First-principles data

Crystal; System; Theory; Remark; Enthalpy of mixing from the two-dimensional end members SnPtS4 and SnPtSe4 of the same structure type [meV atom⁻¹]
SnPtSe3S; sheet; HSE06; doubtful: it includes the strain energy of another functional's geometry; 13.33
Pt2Sn2Se7S; 2D sheet; revPBE; doubtful: it includes the strain energy of another functional's geometry; 6.613
PtSnSe2S2; 2D sheet; rev-vdW-DF2; -; 16.70
Pt2Sn2Se5S3; 2D sheet; PET-OMAD-S (machine-learned potential); -; 13.70